Computed values

According to r2SCAN+rVV10, the Ir(111)/Pca2_1-Hf₀.₅Zr₀.₅O₂(111)/Ir(111) junction in short circuit (6 cation planes thick, ordered alloy, fcc Ir strained to fit the film, abrupt single-domain model, polarization counted from cubic fluorite, polarized from bottom to top, with one O vacancy just above cation plane 1 from the bottom (by its place in the cubic fluorite), on a site that is fourfold in the bulk, one per 45 Å², neutral cell) (remark: not checked against measurements) has a d(vacancy–nearest Zr) after relaxation of 2.19 Å, a d(vacancy–nearest O) after relaxation of 2.00 Å and a d(vacancy–nearest Hf) after relaxation of 2.29 Å.